First-principles data

1. ZrIrGa5 in P4/mmm: r²SCAN+SOC average DOS within approximately ±0.4 eV of the Fermi level 0.342 states/eV per atom
2. La2Ir3CoSi4 in P-4m2: DFT (PBEsol) average DOS within approximately ±0.4 eV of the Fermi level 0.515 states/eV per atom
3. HfRhSn in P-62c, neutral rhodium vacancy defect (Vac_Rh) (9-fold site), 36-site supercell: DFT (PBEsol) average DOS within approximately ±0.4 eV of the Fermi level 0.416 states/eV per atom
4. Zr10Ti2PdIn3 in Pmm2, far configuration: HSEsol average DOS within approximately ±0.4 eV of the Fermi level 0.842 states/eV per atom
5. ScZn2 in P6/mmm, neutral Zn-on-Sc antisite, 36-atom cell: mBEEF average DOS within approximately ±0.4 eV of the Fermi level 0.578 states/eV per atom
6. Sc3Ir2CoSn3 in P-62m, niobium substituting for scandium (Nb_Sc), sublattice concentration 1/9: r²SCAN+rVV10 (remark: doubtful) average DOS within approximately ±0.4 eV of the Fermi level 0.346 states/eV per atom, total magnetization of the cell 1.129 μ_B, largest on-site spin moment 0.713 μ_B
7. BaPd4B in Pnma, platinum substituting for palladium (Pt_Pd) (11-fold site), sublattice concentration 1/16: DFT (PBEsol) average DOS within approximately ±0.4 eV of the Fermi level 0.294 states/eV per atom
8. Fe6IrGa in R-3m, mercury substituting for gallium (Hg_Ga), sublattice concentration 1/4: DFT (PBEsol) average DOS within approximately ±0.4 eV of the Fermi level 0.844 states/eV per atom, spin polarization near E_F -18.90 %, total magnetization of the cell 60.37 μ_B, largest on-site spin moment 2.571 μ_B